compound, space group, theory, result
BaSr4O5, I4/m, HSE, calculated band gap 4.08 eV
Th2OsSi2, C2/m, r²SCAN+rVV10, density 10.98 g/cm³; energy above competing phases 49 meV/atom; cohesive energy 6.89 eV/atom; states at Fermi level 0.58 per eV per atom